Relaxed structures from a DFT study of an ordered monolayer of the amine C12H27N (R-NH2 → RNH2*, R = dodecyl) on bare MgO(100)

They can include metastable forms, forms that only their symmetry keeps from distorting, and reference structures, such as a clean host or a free molecule. Many lattices were held, and may come from another functional. Learned potentials proposed many of the starting structures, and made any amorphous part.

A slab (24 C, 54 H, 15 Mg, 2 N and 15 O atoms), relaxed in rev-vdW-DF2 with the first 10 atoms held:
110
Lattice="-5.9328 2.9664 0 -2.9664 -5.9328 0 0 0 42" pbc="T T F"
O -4.468 -4.457 1
Mg -5.951 -2.973 1.04
Mg -2.985 -2.973 1.04
O -7.435 -1.491 1
O -4.468 -1.491 1
O -1.502 -1.491 1
Mg -5.951 -0.007 1.04
Mg -2.985 -0.007 1.04
Mg -0.018 -0.007 1.04
O -4.468 1.476 1
O -5.95 -2.975 3.133
O -2.983 -2.975 3.133
Mg -7.439 -1.496 3.134
Mg -4.461 -1.479 3.136
O -5.954 -0.003 3.135
Mg -4.472 -4.478 3.156
Mg -1.501 -1.473 3.154
O -2.983 -0.008 3.159
O -0.017 -0.006 3.164
Mg -4.466 1.474 3.153
Mg -5.942 -2.982 5.198
Mg -2.994 -2.964 5.181
Mg -5.936 -0.003 5.212
O -4.46 -4.438 5.309
O -7.406 -1.463 5.279
O -4.486 -1.505 5.26
O -1.5 -1.521 5.315
O -4.466 1.484 5.29
Mg -3.011 -0.003 5.398
Mg -0.03 -0.03 5.354
H -7.938 -1.761 6.985
H -1.963 -0.95 7.415
N -8.497 -2.393 7.601
H -4.07 -2.171 7.644
N -2.838 -0.485 7.707
H -3.298 -4.802 8.049
H -6.844 -3.579 8.048
H -2.578 0.279 8.339
C -3.719 -1.444 8.4
C -7.635 -3.033 8.598
H -4.625 -0.903 8.729
H -5.858 1.124 8.784
H -2.19 -2.73 9.222
H -7.124 -2.299 9.262
C -5.471 1.924 9.445
H -4.408 -3.886 9.636
C -3.073 -2.168 9.586
H -0.429 -0.516 9.84
H -3.802 0.789 10.249
C -4.007 -3.123 10.336
H -2.68 -1.419 10.301
C -4.702 1.321 10.615
H -4.892 -2.568 10.701
H -5.949 -0.437 10.771
H -2.432 -4.374 11.14
H -4.325 2.132 11.269
C -5.566 0.365 11.434
C -3.315 -3.82 11.513
H -1.632 0.369 11.635
H -6.462 0.907 11.792
H -2.913 -3.047 12.199
C -4.211 -4.773 12.308
H -3.946 -0.802 12.274
C -4.848 -0.264 12.624
H -5.102 -4.226 12.672
H -6.11 -2.016 12.735
H -8.528 -2.993 13.13
H -4.478 0.535 13.297
C -5.739 -1.221 13.413
C -3.494 -5.424 13.494
H -1.774 -1.258 13.62
H -6.641 -0.68 13.759
H -3.116 -4.631 14.17
H -4.132 -2.393 14.263
C -1.405 -0.457 14.292
C -5.038 -1.86 14.609
H -2.309 0.075 14.645
H -6.28 -3.629 14.719
H -5.718 1.345 15.142
H -4.676 -1.062 15.287
C -5.927 -2.824 15.393
C -0.693 -1.092 15.489
H -1.919 -2.872 15.599
H -6.839 -2.293 15.727
H -0.335 -0.292 16.167
H -4.307 -3.962 16.261
C -1.579 -2.061 16.274
C -5.223 -3.441 16.6
H -2.498 -1.536 16.596
H -3.479 0.71 16.723
H -5.9 -0.224 17.184
H -4.876 -2.631 17.27
C -3.128 1.519 17.394
C -6.831 0.287 17.497
H -8.029 -1.51 17.555
H -7.008 -3.894 17.742
C -7.727 -0.7 18.247
H -1.492 0.39 18.243
H -6.515 1.093 18.189
H -2.73 -3.157 18.539
C -2.408 0.9 18.594
H -3.626 -0.905 18.717
H -6.134 -1.83 19.227
H -5.033 -4.226 19.269
C -3.283 -0.084 19.369
C -7.068 -1.304 19.486
H -4.18 0.415 19.77
H -7.733 -2.027 19.985
H -6.814 -0.521 20.22
H -2.741 -0.534 20.216

A slab (24 C, 54 H, 15 Mg, 2 N and 15 O atoms), relaxed in rev-vdW-DF2 with the first 10 atoms held:
110
Lattice="-8.8991 5.9328 0 -2.9664 -2.9664 0 0 0 42" pbc="T T F"
O -4.468 -1.491 1
O -1.502 -1.491 1
Mg -5.951 -0.007 1.04
Mg -2.985 -0.007 1.04
Mg -0.018 -0.007 1.04
O -7.435 1.476 1
O -4.468 1.476 1
Mg -8.917 2.96 1.04
Mg -5.951 2.96 1.04
O -7.435 4.442 1
O -5.953 -0.006 3.128
O -0.018 -0.007 3.149
Mg -7.445 1.489 3.133
Mg -4.457 1.465 3.132
O -5.953 2.962 3.13
Mg -4.466 -1.491 3.154
Mg -1.501 -1.49 3.16
O -2.982 -0.009 3.155
O -8.918 2.96 3.16
Mg -7.437 4.444 3.155
Mg -5.956 -0.004 5.186
Mg -0.02 -0.003 5.211
O -4.488 1.494 5.25
Mg -5.94 2.957 5.187
O -4.477 -1.484 5.307
O -1.503 -1.489 5.305
O -7.416 1.463 5.295
O -7.423 4.436 5.307
Mg -2.984 0.008 5.361
Mg -8.93 2.95 5.365
H -7.627 3.537 7.34
H -3.994 -0.791 7.54
N -3.325 -0.018 7.653
H -4.886 1.356 7.738
N -8.509 3.113 7.662
H -9.32 4.998 7.904
H -3.297 2.044 8.017
H -8.303 2.236 8.149
H -2.528 -0.36 8.195
C -3.933 1.169 8.263
C -9.246 4.064 8.493
H -10.284 3.695 8.604
C -4.138 1.133 9.776
H -7.6 4.663 9.766
H -3.483 -2.5 9.949
H -7.193 0.324 9.87
H -5.813 2.507 9.943
C -8.663 4.373 9.875
H -4.765 0.262 10.052
H -3.16 0.981 10.272
C -4.768 2.424 10.304
H -8.671 3.456 10.496
C -0.54 -0.446 10.58
H -1.607 -0.737 10.651
C -4.728 2.531 11.827
H -7.747 1.724 11.868
H -10.819 3.133 11.923
H -3.701 -1.019 11.985
C -8.927 5.834 11.978
H -6.361 3.931 12.108
H -3.677 2.424 12.162
H -5.277 1.679 12.275
C -8.255 0.878 12.372
C -3.769 -1.918 12.629
H -8.986 4.936 12.625
H -1.878 0.786 12.668
C -8.081 1.016 13.884
H -8.103 3.178 13.916
C -3.285 -1.569 14.037
H -2.206 -1.32 14.003
H -3.961 0.488 14.03
H -7.006 0.912 14.135
H -9.68 2.437 14.22
C -8.6 2.34 14.443
H -5.628 3.142 14.391
H -3.369 -2.463 14.685
H -5.132 -0.656 14.7
C -4.051 -0.409 14.673
C -8.377 2.487 15.949
H -8.422 4.649 15.974
C -3.575 -0.069 16.086
H -2.491 0.162 16.061
H -4.214 1.998 16.077
H -7.294 2.396 16.168
H -9.984 3.889 16.307
H -8.865 1.644 16.474
C -8.899 3.807 16.514
H -3.68 -0.964 16.731
H -5.411 0.873 16.732
C -4.327 1.101 16.718
H -2.799 -2.77 18.011
C -8.657 3.972 18.015
H -7.447 0.537 18.108
C -3.863 1.436 18.136
H -2.778 1.659 18.125
H -7.57 3.905 18.221
H -1.382 -0.577 18.364
H -9.122 3.127 18.559
C -9.196 5.293 18.568
H -3.981 0.544 18.783
H -5.698 2.398 18.752
C -4.614 2.616 18.754
C -8.944 5.47 20.064
C -7.124 -0.022 20.175
H -6.044 0.198 20.203
H -10.833 2.447 20.294
H -3.381 -2.456 20.426
H -7.655 0.854 20.581
H -9.448 4.682 20.647
H -4.34 2.097 20.857

A slab (24 C, 54 H, 15 Mg, 2 N and 15 O atoms), relaxed in rev-vdW-DF2 with the first 10 atoms held:
110
Lattice="-8.8991 5.9328 0 -2.9664 -2.9664 0 0 0 42" pbc="T T F"
O -4.468 -1.491 1
O -1.502 -1.491 1
Mg -5.951 -0.007 1.04
Mg -2.985 -0.007 1.04
Mg -0.018 -0.007 1.04
O -7.435 1.476 1
O -4.468 1.476 1
Mg -8.917 2.96 1.04
Mg -5.951 2.96 1.04
O -7.435 4.442 1
Mg -4.48 -1.477 3.143
Mg -1.503 -1.488 3.128
O -2.979 -0.012 3.133
O -0.013 -0.012 3.137
O -8.919 2.962 3.142
Mg -7.431 4.44 3.134
O -5.955 -0.006 3.153
Mg -7.422 1.465 3.16
Mg -4.472 1.477 3.165
O -5.958 2.967 3.155
Mg -2.985 -0.007 5.204
Mg -0.025 0.001 5.223
Mg -8.928 2.967 5.215
O -4.444 -1.51 5.264
O -1.499 -1.491 5.292
O -7.459 1.503 5.311
O -4.468 1.464 5.276
Mg -5.933 2.95 5.259
O -7.445 4.457 5.313
Mg -5.944 -0.018 5.388
H -7.191 3.961 7.348
N -6.081 -0.172 7.647
H -7.351 2.356 7.6
H -3.152 0.713 7.74
H -7.093 -0.086 7.819
H -4.514 -1.536 7.888
N -6.884 3.196 7.972
H -5.636 0.643 8.083
C -2.595 1.542 8.218
C -7.271 3.427 9.373
H -8.365 3.59 9.5
H -2.573 -0.763 9.672
C -2.697 1.4 9.734
H -6.774 4.351 9.726
H -7.306 1.326 9.814
H -1.037 0.036 10.032
H -3.759 1.479 10.041
H -5.744 2.108 10.086
H -5.142 -0.722 10.224
C -2.125 0.075 10.242
C -6.834 2.241 10.223
C -2.374 -0.136 11.734
C -7.142 2.317 11.718
H -11.004 3.646 11.686
H -3.467 -0.136 11.919
H -8.234 2.411 11.878
H -7.061 0.174 11.954
H -6.683 3.226 12.158
H -9.57 4.545 12.204
C -1.774 -1.424 12.298
H -1.976 0.729 12.3
H -5.527 0.991 12.26
C -6.619 1.07 12.434
H -3.26 -1.742 13.836
C -2.158 -1.66 13.759
H -7.681 5.112 13.758
C -6.886 1.002 13.935
H -3.807 1.811 14.026
H -7.976 1.066 14.123
H -1.881 -0.769 14.358
H -5.245 -0.338 14.377
H -6.434 1.88 14.438
C -10.415 3.033 14.38
H -9.313 3.143 14.357
C -6.338 -0.285 14.557
C -10.869 2.775 15.818
H -7.387 3.641 15.836
H -9.001 5.593 15.834
C -6.611 -0.421 16.053
H -3.508 0.386 16.106
H -4.737 2.591 16.231
H -10.677 3.679 16.429
H -1.993 1.216 16.489
H -9.089 1.737 16.471
C -7.218 4.538 16.464
H -6.178 0.448 16.586
C -3.089 1.254 16.653
H -7.121 2.169 17.905
H -8.785 4.062 17.882
C -7.693 4.252 17.889
C -3.382 1.101 18.146
H -3.216 -1.055 18.202
H -4.478 1.124 18.307
H -10.512 2.189 18.513
C -6.977 3.066 18.537
H -5.888 3.261 18.545
H -1.715 -0.206 18.591
C -2.811 -0.181 18.75
H -2.977 1.977 18.69
H -8.539 2.555 19.972
C -7.458 2.774 19.957
C -3.11 -0.338 20.241
H -2.93 -2.511 20.309
H -4.206 -0.313 20.393
H -6.936 1.908 20.394
H -7.285 3.639 20.62
H -10.336 4.287 20.737
C -2.535 -1.624 20.832
H -2.708 0.536 20.786
H -2.781 -1.729 21.9

A slab (12 C, 27 H, 9 Mg, 1 N and 9 O atoms), relaxed in rev-vdW-DF2 with the first 6 atoms held:
58
Lattice="-5.9328 2.9664 0 -2.9664 -2.9664 0 0 0 42" pbc="T T F"
O -4.468 -1.491 1
O -1.502 -1.491 1
Mg -5.951 -0.007 1.04
Mg -2.985 -0.007 1.04
Mg -0.018 -0.007 1.04
O -4.468 1.476 1
Mg -1.511 -1.483 3.142
O -5.951 -0.007 3.139
O -0.018 -0.009 3.138
Mg -4.459 1.466 3.142
Mg -4.468 -1.49 3.157
O -2.983 -0.008 3.157
Mg -5.95 -0.007 5.217
Mg -0.016 -0.014 5.205
O -4.466 -1.493 5.297
O -7.418 1.457 5.298
O -4.48 1.491 5.285
Mg -2.986 0.019 5.363
H -3.752 -1.079 7.47
H -2.099 -1.012 7.53
N -2.952 -0.443 7.605
H -4.32 1.879 8.124
H -5.189 0.477 8.754
C -3.039 0.303 8.861
H -2.161 0.972 8.93
C -4.315 1.134 8.942
H -2.862 -2.555 9.732
H -2.986 -0.357 9.753
C -4.461 1.801 10.309
H -6.621 1.901 10.294
H -6.57 -0.487 10.484
C -5.764 2.574 10.492
H -4.392 1.029 11.1
H -4.344 -1.198 11.413
C -2.928 -2.766 11.897
H -2.124 0.268 11.962
C -4.237 -2.019 12.148
H -8.007 0.88 12.088
H -5.796 2.353 12.642
H -5.722 0.151 13.11
C -4.342 -1.454 13.564
H -3.537 1.615 13.603
H -3.478 -0.79 13.763
C -5.641 -0.693 13.822
H -4.255 -2.283 14.293
H -7.114 1.467 14.844
C -5.755 -0.167 15.253
H -7.917 -0.044 15.28
H -4.888 0.485 15.476
C -7.048 0.597 15.527
H -5.678 -1.016 15.96
H -2.599 -0.233 16.585
C -7.166 1.077 16.974
H -3.41 -1.741 17.052
C -2.523 -1.115 17.243
H -6.291 1.707 17.219
H -7.106 0.202 17.65
H -2.579 -0.762 18.285

A slab (12 C, 27 H, 9 Mg, 1 N and 9 O atoms), relaxed in rev-vdW-DF2 with the first 6 atoms held:
58
Lattice="-5.9328 2.9664 0 -2.9664 -2.9664 0 0 0 42" pbc="T T F"
O -4.468 -1.491 1
O -1.502 -1.491 1
Mg -5.951 -0.007 1.04
Mg -2.985 -0.007 1.04
Mg -0.018 -0.007 1.04
O -4.468 1.476 1
Mg -4.478 -1.481 3.14
O -2.983 -0.01 3.139
O -0.02 -0.003 3.137
Mg -7.422 1.467 3.14
O -5.947 -0.007 3.154
Mg -4.465 1.478 3.157
Mg -2.985 -0.01 5.203
Mg -0.015 -0.005 5.203
O -4.454 -1.508 5.313
O -1.511 -1.475 5.281
O -4.46 1.478 5.284
Mg -5.948 0.011 5.375
H -5.533 -1.187 7.571
H -4.937 2.175 7.591
N -5.924 -0.245 7.695
H -1.558 -1.174 7.836
C -7.254 -0.288 8.326
H -5.254 0.274 8.271
H -2.978 -1.906 8.577
C -1.874 -1.861 8.644
H -4.294 2.068 9.256
H -1.869 0.777 9.616
C -1.502 -1.32 10.026
H -6.338 1.768 10.119
H -3.283 -0.112 10.193
C -2.191 0.008 10.345
H -7.722 0.902 10.794
H -5.219 -0.343 11.368
C -1.938 0.516 11.764
H -3.712 1.751 11.849
H -3.814 -2.346 11.933
C -5.595 -1.119 12.063
H -2.284 -0.246 12.49
H -5.687 1.471 13.131
C -5.408 -0.645 13.505
H -7.17 0.611 13.563
H -4.326 -0.562 13.73
C -6.091 0.689 13.805
H -5.8 -1.419 14.193
H -3.207 -2.672 14.92
H -1.74 -0.55 15.318
C -5.929 1.135 15.258
H -4.85 1.201 15.501
C -0.663 -0.494 15.574
H -6.339 0.354 15.927
H -3.701 -0.891 16.726
C -0.512 -0.073 17.037
H -5.216 -1.724 17.134
C -4.134 -1.694 17.345
H -8.335 -0.03 17.29
H -0.944 -0.857 17.686
H -4.008 -1.41 18.401

A slab (12 C, 27 H, 9 Mg, 1 N and 9 O atoms), relaxed in rev-vdW-DF2 with the first 6 atoms held:
58
Lattice="-5.9328 2.9664 0 -2.9664 -2.9664 0 0 0 42" pbc="T T F"
O -4.468 -1.491 1
O -1.502 -1.491 1
Mg -5.951 -0.007 1.04
Mg -2.985 -0.007 1.04
Mg -0.018 -0.007 1.04
O -4.468 1.476 1
Mg -4.477 -1.479 3.139
O -2.982 -0.008 3.134
O -0.016 -0.008 3.14
Mg -7.422 1.466 3.143
O -5.953 -0.005 3.157
Mg -4.469 1.477 3.158
Mg -2.977 -0.004 5.195
Mg -0.02 0 5.21
O -4.453 -1.503 5.26
O -1.512 -1.476 5.31
O -4.465 1.48 5.306
Mg -5.953 -0.02 5.379
H -5.218 1.112 7.481
H -3.77 -0.738 7.56
N -5.626 0.188 7.683
H -5.013 -1.722 8.288
C -4.611 -0.693 8.273
H -6.434 0.314 8.3
H -2.048 -0.919 9.254
C -4.083 -0.326 9.66
H -3.841 0.756 9.691
H -3.061 -2.219 9.897
C -2.834 -1.14 10.006
H -4.866 -0.489 10.425
H -6.151 1.626 10.968
C -2.286 -0.88 11.408
H -7.094 0.243 11.537
H -2.11 0.206 11.54
C -6.926 1.327 11.701
H -3.053 -1.155 12.158
H -4.318 1.132 12.687
C -6.398 1.546 13.118
H -5.243 -0.279 13.213
H -6.248 2.631 13.288
C -5.095 0.803 13.404
H -7.169 1.231 13.846
H -2.501 0.592 14.393
C -4.58 0.996 14.831
H -3.424 -0.829 14.894
H -4.432 2.077 15.026
C -3.277 0.249 15.106
H -5.354 0.662 15.549
H -0.692 0 16.055
C -2.755 0.412 16.533
H -1.613 -1.421 16.552
H -5.564 -1.479 16.748
C -1.452 -0.35 16.778
H -3.527 0.069 17.25
C -0.911 -0.203 18.199
H -5.892 2.224 18.327
H -3.698 -2.11 18.448
H -1.624 -0.601 18.94

A slab (24 C, 54 H, 21 Mg, 2 N and 21 O atoms), relaxed in rev-vdW-DF2 with the first 14 atoms held:
122
Lattice="-8.8991 2.9664 0 -2.9664 -5.9328 0 0 0 42" pbc="T T F"
O -4.468 -4.457 1
Mg -8.917 -2.973 1.04
Mg -5.951 -2.973 1.04
Mg -2.985 -2.973 1.04
O -10.401 -1.491 1
O -7.435 -1.491 1
O -4.468 -1.491 1
O -1.502 -1.491 1
Mg -8.917 -0.007 1.04
Mg -5.951 -0.007 1.04
Mg -2.985 -0.007 1.04
Mg -0.018 -0.007 1.04
O -7.435 1.476 1
O -4.468 1.476 1
Mg -4.478 -4.463 3.144
O -5.95 -2.972 3.141
O -2.985 -2.973 3.135
Mg -10.392 -1.497 3.142
Mg -7.442 -1.5 3.144
Mg -4.459 -1.483 3.145
Mg -1.509 -1.485 3.146
O -8.916 -0.007 3.138
O -5.95 -0.009 3.142
O -0.017 -0.01 3.14
Mg -7.425 1.481 3.147
O -8.919 -2.974 3.158
O -2.985 -0.008 3.161
Mg -4.469 1.478 3.162
Mg -5.954 -2.976 5.222
Mg -2.984 -2.982 5.208
Mg -8.917 -0.013 5.221
Mg -5.946 -0.013 5.213
Mg -0.02 -0.005 5.212
O -4.452 -4.447 5.286
O -10.416 -1.479 5.279
O -7.42 -1.476 5.29
O -4.48 -1.514 5.305
O -1.487 -1.506 5.299
O -7.453 1.456 5.309
O -4.474 1.478 5.3
Mg -8.912 -2.945 5.377
Mg -2.982 0.015 5.375
H -6.711 1.818 7.339
H -3.542 -1.22 7.462
N -9.17 -3.263 7.623
N -2.942 -0.396 7.604
H -1.98 -0.737 7.709
H -5.99 -3.6 7.892
H -9.454 -0.5 7.872
H -8.273 -3.539 8.032
H -10.982 -2.363 8.139
C -9.968 -2.473 8.569
H -4.492 0.487 8.673
C -5.741 -4.151 8.818
H -4.636 -4.227 8.833
C -9.375 -1.088 8.806
C -3.394 0.389 8.756
H -8.294 -1.184 9.023
H -5.962 -1.399 9.25
H -0.706 -1.287 9.376
H -10.089 -2.987 9.547
H -2.25 -3.216 9.731
H -3.206 -0.128 9.719
H -7.348 -3.364 10.038
C -6.24 -3.391 10.047
C -10.068 -0.356 9.955
C -5.717 -1.964 10.172
H -4.611 -1.981 10.235
C -9.475 1.018 10.256
H -8.381 0.922 10.397
H -6.015 0.784 10.679
H -3.833 -5.177 10.844
H -10.011 -0.98 10.87
H -5.973 -3.956 10.961
H -7.4 -1.23 11.313
H -2.291 -1.257 11.387
C -6.295 -1.243 11.391
C -1.188 -1.283 11.489
C -5.787 0.184 11.583
C -0.668 0.132 11.737
H -4.683 0.174 11.666
H -11.432 -2.861 11.842
H -9.032 -3.027 12.14
H -3.953 -3.098 12.294
H -6.07 -1.833 12.301
H -0.988 -1.911 12.38
H -7.484 0.898 12.721
C -6.381 0.871 12.812
H -5.349 -5.123 12.873
C -4.245 -5.133 12.968
C -8.823 -3.645 13.036
H -7.718 -3.672 13.126
C -3.742 -3.709 13.193
H -2.639 -3.72 13.293
H -9.092 -0.932 13.615
H -6.172 0.258 13.71
H -4.053 -0.999 13.757
H -1.064 0.187 13.865
H -10.52 -2.937 14.175
C -9.418 -2.969 14.271
H -5.459 -3.019 14.317
C -4.356 -3.036 14.42
C -8.89 -1.557 14.509
H -7.787 -1.588 14.608
C -3.846 -1.616 14.653
H -2.744 -1.635 14.757
H -9.172 1.171 15.089
H -9.211 -3.591 15.163
H -4.1 1.109 15.242
H -4.149 -3.652 15.317
H -10.592 -0.867 15.646
C -9.491 -0.885 15.744
H -5.558 -0.912 15.77
C -4.457 -0.945 15.883
C -8.967 0.533 15.965
H -7.875 0.533 16.119
C -3.917 0.464 16.118
H -2.827 0.445 16.288
H -9.276 -1.506 16.634
H -4.264 -1.573 16.773
H -9.43 1.009 16.843
H -4.384 0.944 16.993

A slab (24 C, 54 H, 21 Mg, 2 N and 21 O atoms), relaxed in rev-vdW-DF2 with the first 14 atoms held:
122
Lattice="-8.8991 2.9664 0 -2.9664 -5.9328 0 0 0 42" pbc="T T F"
O -4.468 -4.457 1
Mg -8.917 -2.973 1.04
Mg -5.951 -2.973 1.04
Mg -2.985 -2.973 1.04
O -10.401 -1.491 1
O -7.435 -1.491 1
O -4.468 -1.491 1
O -1.502 -1.491 1
Mg -8.917 -0.007 1.04
Mg -5.951 -0.007 1.04
Mg -2.985 -0.007 1.04
Mg -0.018 -0.007 1.04
O -7.435 1.476 1
O -4.468 1.476 1
O -8.919 -2.976 3.141
O -2.984 -2.976 3.144
Mg -10.403 -1.494 3.142
Mg -7.428 -1.498 3.149
Mg -4.478 -1.497 3.149
Mg -1.498 -1.487 3.138
O -8.921 -0.007 3.137
O -5.95 -0.005 3.139
O -2.982 -0.006 3.144
Mg -7.436 1.474 3.138
Mg -4.474 -4.45 3.159
O -5.95 -2.975 3.161
O -0.018 -0.006 3.153
Mg -4.458 1.483 3.151
Mg -8.918 -2.977 5.224
Mg -2.981 -2.961 5.224
Mg -8.916 -0.005 5.234
Mg -5.951 -0.009 5.227
Mg -2.983 -0.013 5.229
O -4.458 -4.465 5.322
O -10.396 -1.491 5.3
O -7.456 -1.473 5.271
O -4.453 -1.479 5.286
O -1.502 -1.499 5.282
O -7.43 1.473 5.287
O -4.483 1.46 5.303
Mg -8.913 2.931 5.285
Mg -5.957 -2.943 5.396
H -3.662 -4.584 7.226
H -6.669 -4.018 7.543
N -6.187 -3.113 7.64
H -10.952 -1.664 7.557
H -6.519 -0.271 7.677
N -2.971 -4.91 7.925
H -5.284 -3.296 8.088
H -7.994 -2.137 8.059
H -3.297 -2.263 8.467
C -6.984 -2.217 8.5
C -6.375 -0.824 8.624
H -5.283 -0.908 8.783
H -6.668 1.98 9.073
C -3.233 -4.298 9.23
H -1.772 -2.696 9.237
C -2.871 -2.81 9.334
H -4.304 -4.442 9.468
H -7.109 -2.642 9.515
H -8.099 0.033 9.617
C -7.005 -0.04 9.775
H -3.163 -0.132 9.903
H -2.69 -4.857 10.013
H -5.326 1.298 10.017
C -6.431 1.362 9.961
C -3.352 -2.161 10.632
H -9.514 -1.863 10.584
H -4.459 -2.191 10.668
H -6.87 -0.613 10.714
C -2.88 -0.718 10.802
H -1.773 -0.696 10.836
C -6.964 2.042 11.223
H -8.068 2.107 11.158
H -6.152 -3.935 11.373
H -3.011 -2.761 11.498
C -9.356 -2.499 11.476
H -8.259 -2.57 11.601
H -4.554 -0.031 11.991
C -3.448 -0.042 12.05
H -9.616 0.217 12.039
H -6.755 1.399 12.101
C -5.905 -4.55 12.262
H -4.799 -4.559 12.321
H -11.063 -1.777 12.592
C -9.96 -1.814 12.701
H -6.229 -1.836 12.856
H -3.201 -0.652 12.941
C -9.427 -0.402 12.937
H -8.326 -0.439 13.048
H -7.582 -3.875 13.453
C -6.476 -3.885 13.513
H -0.832 -0.652 13.497
H -9.772 -2.435 13.599
C -5.967 -2.462 13.734
H -4.86 -2.468 13.776
H -2.242 -2.667 14.056
C -10.038 0.277 14.161
H -6.296 0.232 14.333
H -6.231 -4.502 14.398
C -9.524 1.697 14.393
H -8.422 1.676 14.494
H -3.872 -4.474 14.971
H -7.627 -1.825 14.966
C -6.52 -1.814 15.002
H -9.837 -0.338 15.061
C -6.036 -0.382 15.219
H -4.93 -0.371 15.277
H -2.336 -0.581 15.517
C -1.235 -0.598 15.624
H -9.351 -3.594 15.82
C -3.68 -5.112 15.85
H -6.24 -2.431 15.878
H -2.592 -5.113 16.023
H -7.721 0.258 16.409
H -1.029 -1.218 16.516
C -6.617 0.27 16.473
H -4.157 -4.635 16.722
C -6.127 1.702 16.683
H -7.997 -4.2 16.795
H -6.358 -0.345 17.355
H -6.57 2.159 17.581

A slab (24 C, 54 H, 21 Mg, 2 N and 21 O atoms), relaxed in rev-vdW-DF2 with the first 14 atoms held:
122
Lattice="-8.8991 2.9664 0 -2.9664 -5.9328 0 0 0 42" pbc="T T F"
O -4.468 -4.457 1
Mg -8.917 -2.973 1.04
Mg -5.951 -2.973 1.04
Mg -2.985 -2.973 1.04
O -10.401 -1.491 1
O -7.435 -1.491 1
O -4.468 -1.491 1
O -1.502 -1.491 1
Mg -8.917 -0.007 1.04
Mg -5.951 -0.007 1.04
Mg -2.985 -0.007 1.04
Mg -0.018 -0.007 1.04
O -7.435 1.476 1
O -4.468 1.476 1
Mg -4.458 -4.451 3.145
O -5.951 -2.972 3.139
Mg -7.443 -1.497 3.145
Mg -4.46 -1.495 3.143
Mg -1.51 -1.5 3.147
O -8.917 -0.007 3.141
O -5.951 -0.007 3.137
O -2.983 -0.008 3.138
O -0.019 -0.01 3.142
Mg -7.427 1.485 3.144
Mg -4.475 1.483 3.144
O -8.916 -2.972 3.159
O -2.986 -2.972 3.158
Mg -10.403 -1.49 3.162
Mg -5.946 -2.976 5.207
Mg -8.919 -0.009 5.21
Mg -5.948 -0.003 5.217
Mg -2.985 -0.008 5.216
Mg -0.017 -0.006 5.223
O -4.484 -4.47 5.287
O -10.402 -1.486 5.296
O -7.411 -1.475 5.302
O -4.482 -1.474 5.292
O -1.487 -1.475 5.313
O -7.448 1.459 5.287
O -4.452 1.466 5.287
Mg -8.93 -2.987 5.371
Mg -3.001 -2.98 5.381
H -7.78 -2.282 7.458
N -8.653 -2.807 7.599
N -2.933 -2.801 7.643
H -2.017 -2.338 7.653
H -2.565 -4.839 7.913
H -3.623 -2.102 7.937
H -7.391 1.075 7.868
H -4.904 1.226 7.937
H -5.031 -4.446 8.04
H -9.336 -2.15 7.988
C -8.493 -3.972 8.481
C -2.976 -3.996 8.501
C -6.89 1.365 8.813
C -4.396 -4.339 8.94
H -1.133 -0.538 9.143
H -6.266 -0.654 9.296
H -7.52 2.154 9.269
H -2.343 -3.887 9.405
H -7.963 -3.724 9.424
H -8.763 -0.645 9.406
H -4.807 -3.497 9.535
H -3.57 -0.143 9.614
C -6.803 0.188 9.78
C -1.455 0.313 9.776
C -8.165 -0.296 10.27
C -2.808 -0.014 10.407
H -3.666 -5.542 10.583
H -2.425 -2.126 10.655
H -6.19 0.477 10.657
H -8.726 0.558 10.698
H -9.937 -2.387 10.863
H -7.432 -2.226 10.912
H -3.147 0.845 11.019
H -4.868 -1.729 11.188
C -8.062 -1.408 11.312
C -2.754 -1.271 11.277
C -9.411 -1.977 11.746
C -4.077 -1.625 11.955
H -3.704 -3.748 12.12
H -10.052 -1.159 12.127
H -1.971 -1.144 12.051
H -7.523 -1.023 12.2
H -8.65 -3.885 12.426
H -8.188 1.861 12.367
H -4.394 -0.785 12.605
H -6.111 -3.382 12.732
C -9.291 -3.066 12.811
C -4.001 -2.909 12.781
C -7.67 2.29 13.247
C -5.309 -3.265 13.486
H -3.192 -2.815 13.532
H -11.287 -2.822 13.608
H -8.761 -2.659 13.694
H -1.939 0.553 13.677
H -9.41 0.216 13.877
H -6.895 0.406 13.973
H -5.62 -2.419 14.131
C -5.217 -4.538 14.327
H -4.364 0.939 14.282
C -7.55 1.223 14.335
C -8.896 0.64 14.763
C -3.555 1.025 15.032
H -4.413 -4.422 15.081
H -3.175 -1.097 15.135
H -9.547 1.457 15.129
H -7.038 1.654 15.217
H -10.647 -1.472 15.37
H -8.124 -1.249 15.482
H -6.823 -4.084 15.709
H -5.592 -0.757 15.816
C -8.785 -0.438 15.843
C -3.463 -0.281 15.823
C -10.142 -1.021 16.241
C -4.764 -0.65 16.535
H -1.908 -3.204 16.64
H -2.643 -0.202 16.562
H -8.285 -0.013 16.733
H -10.042 -1.802 17.011
H -4.672 -1.601 17.084
H -5.057 0.128 17.259
